Calculated properties

* HfMo2 in Fd-3m: r²SCAN + Boltzmann transport (remark: this method missed its lab check) electron mean free path at 295 K, ρλ/ρph 10.1 nm, current-weighted average mean free path of electrons at 295 K 11.1 nm